Calculations on CH2OH* → HCHO* + H* on Ir(211) with rev-vdW-DF2 yield a O-H distance in the transition state (breaking bond) of 1.38 Å, a magnitude of the transition state's imaginary frequency (rigid slab) of 1161 cm-1, a net Bader charge on the adsorbate in the transition state of -0.21 e and a zero-point correction to the forward barrier of -0.20 eV.
Calculations on the step in which adsorbed CH3OH and adsorbed I react to give adsorbed CH3O and adsorbed HI on Mo(321) with rev-vdW-DF2 yield a O-H distance in the transition state (breaking bond) of 1.72 Å, a H-I distance in the transition state (forming bond) of 1.74 Å, a magnitude of the transition state's imaginary frequency (rigid slab) of 308 cm-1, a net Bader charge on the adsorbate in the transition state of -0.61 e and a zero-point correction to the forward barrier of -0.16 eV.
With rev-vdW-DF2, we obtain for hfac* + H2O* → Hhfac* + OH* on Cu(111) (Hhfac: hexafluoroacetylacetone (enol), hfac: hexafluoroacetylacetonate) a O-H distance in the transition state (breaking bond) of 1.32 Å, a O-H distance in the transition state (forming bond) of 1.15 Å, a magnitude of the transition state's imaginary frequency (rigid slab) of 716 cm-1, a net Bader charge on the adsorbate in the transition state of -1.17 e and a zero-point correction to the forward barrier of -0.11 eV.
Calculations on hfac* + H2O* → Hhfac* + OH* on Rh(211) (Hhfac: hexafluoroacetylacetone (enol), hfac: hexafluoroacetylacetonate) with rev-vdW-DF2 yield a O-H distance in the transition state (breaking bond) of 1.29 Å, a O-H distance in the transition state (forming bond) of 1.18 Å, a magnitude of the transition state's imaginary frequency (rigid slab) of 911 cm-1, a net Bader charge on the adsorbate in the transition state of -1.18 e and a zero-point correction to the forward barrier of -0.09 eV.